First-principles data

optB88-vdW gives a neutral Zr vacancy (next to 2 O) in Zr6CO (R32) (32-atom cell) a near-Fermi-level density of states (DOS, window half-width ≈ 0.4 eV) of 0.884 states/eV per atom.

r²SCAN predicts that bismuth substituting for tellurium (BiTe) (site 6 of 6) in orthorhombic ordered Mg0.5Cd0.5Te (Pmm2, orthorhombic) (16.7% Bi substitution) has a cell parameter a of 4.497 Å, a lattice parameter b of 4.554 Å, a c lattice constant of 20.44 Å, an average distance from the dopant site to its 4 nearest neighbors of 2.949 Å and a relative change in mean atomic volume of 1.219 %.

r²SCAN+D3(BJ) predicts that HfTaS2Te2 (P3m1) has a near-Fermi-level density of states (DOS, window half-width ≈ 0.4 eV) of 0.425 states/eV per atom.

r²SCAN predicts that the (11-20) surface of YHfN2 (R-3m) (8.2 Å film) has a near-Fermi-level density of states (DOS, window half-width ≈ 0.2 eV) of 0.441 states/eV per atom.

GGA-PBEsol gives silicon substituting for indium (SiIn) (next to 11 Ag and 1 In) in orthorhombic Ag13In3 (Amm2, orthorhombic) (1 out of 6) a substitution energy of 0.8 eV.

r²SCAN+SOC gives a neutral Rh vacancy in RhPt2B (Pmmn) (32-atom cell, from the pure elements) (remark: doubtful: it includes the strain energy of another functional's geometry) an E_f of 1.1 eV.

optB88-vdW gives monoclinic Ag2Cu3In (Cm, monoclinic) a theoretical energy gap of 0.0 eV.

r²SCAN predicts that trigonal GdAl2Si2 (P-3m1, trigonal) has a near-Fermi-level density of states (DOS, window half-width ≈ 0.4 eV) of 0.318 states/eV per atom, a spin polarization near E_F of 0.44 % and a highest spin moment of any atom of 6.846 μ_B.

HSE predicts that the (11-20) hexagonal V4ZnGeC2 surface (P-6m2, hexagonal) (4.4 Å thick film) has an electron work function of 4.1 eV.

HSE predicts that a neutral Cu vacancy in Y2Rh3Cu (R-3m) (24-atom cell) has a near-Fermi-level density of states (DOS, window half-width ≈ 0.4 eV) of 0.586 states/eV per atom.

TM predicts that Al2GeO5 (Cmcm) (remark: doubtful: it includes the strain energy of another functional's geometry) has an E_form of -2.6 eV per atom.

r²SCAN+rVV10 predicts that Sr2MnPt3Si4 (C222) has a near-Fermi-level density of states (DOS, window half-width ≈ 0.4 eV) of 0.425 states/eV per atom, a spin polarization near E_F of 1.03 % and a highest spin moment of any atom of 3.644 μ_B.

r²SCAN+rVV10 gives aluminum substituting for cobalt (AlCo) in tetragonal W2RhCo (I4/mmm, tetragonal) (1 out of 8) a near-Fermi-level density of states (DOS, window half-width ≈ 0.4 eV) of 0.571 states/eV per atom.

r²SCAN predicts that a neutral Ta vacancy in Li2TaO3 (C2/m) (36-atom cell) has an average outward displacement of the defect's nearest neighbors of 0.124 Å and a largest host-atom relaxation distance of 0.330 Å.

LDA gives lead substituting for antimony (PbSb) in rhombohedral RbLi2SbBr6 (R-3, rhombohedral) (1 out of 4) a theoretical largest energy gap near the Fermi level of 2.671 eV and a theoretical energy separation between the highest filled and lowest empty states of 0.000 eV.

TASK predicts that the (001) surface of Li4SeO5 (C2/c) (15.5 Å film) has an ionization potential (IP) of 5.6 eV.

AM05 predicts that the (001) tetragonal HfTiSi surface (P4/nmm, tetragonal) (14.5 Å thick film) has an electron work function of 2.9 eV.

r²SCAN+rVV10 predicts that iron substituting for silver (FeAg) in cubic PtAg3 (Pm-3m, cubic) (16.7% Fe substitution) has a near-Fermi-level density of states (DOS, window half-width ≈ 0.4 eV) of 0.399 states/eV per atom, a spin polarization near E_F of -40.36 %, a net magnetic moment of the simulation cell (spin only) of 3.633 μ_B and a highest spin moment of any atom of 3.362 μ_B.

PET-OMat-S (machine-learned potential) predicts that the (001) surface of Ca2NH (Fd-3m) (12.5 Å film) has a specific surface energy of 0.6 J/m^2.

GGA-PBEsol gives the (001) monoclinic Nb2Ni7 surface (C2/m, monoclinic) (5.9 Å thick film) a specific surface energy of 2.7 J/m^2.

MACE-MPA-0 (machine-learned potential) gives a neutral Ru vacancy in Ba3RuN3 (P63/m) (28-atom cell, from the pure elements) an E_f of 2.4 eV.

r²SCAN gives the neutral cobalt vacancy (VCo) (site 2 of 2) in tetragonal Co3CuAl4 (P4/mmm, tetragonal) (relative to the pure elements, supercell of 32 atoms) an E_f of 1.2 eV.

PET-MAD-S 1.6 (machine-learned potential) predicts that the neutral sulfur vacancy (VS) (site 3 of 3) in hexagonal W3MoS6Te2 (P-6m2, hexagonal) (relative to the pure elements, supercell of 36 atoms) (remark: doubtful: it includes the strain energy of another functional's geometry) has an E_f of 3.0 eV.

LDA gives orthorhombic Ta4ReMo2Ir (Pmmm, orthorhombic) (remark: doubtful: the cell and its end members may not have kept one structure) an energy of mixing ΔE_mix (reference states: Ta4Mo3Ir and Ta4Re3Ir, both in space group Pmmm) of -36.75 meV/atom.